DFT results

| Compound | Case | Functional | Remark | log10 of the uptake selectivity for Mo(110) over SiO₂ (ratio of rates) at 150 °C | log10 of the uptake selectivity for Mo(110) over SiO₂ (ratio of rates) at 250 °C |
|---|---|---|---|---|---|
| bare Mo(110) versus amorphous SiO2 with 4.1 OH per nm² | initial uptake of bis(ethylbenzene)molybdenum after the inhibitor (dimethylamino)trimethylsilane (100 Pa; a layer with a one-molecule gap in each cell wherever it stays), precursor at 10 Pa | transition-state theory on optB88-vdW//r2SCAN+rVV10 (no better than guessing on published processes) | r2SCAN+rVV10 missed its lab check on sticking probabilities; first steps on ideal surfaces, not a film's selectivity; one patch of a glass that a learned potential made; the slab has a lower form; this approach missed its lab check on selectivity; uptake on Mo(110) may be too high; uptake on SiO2 is rough | 22.2 | 19.1 |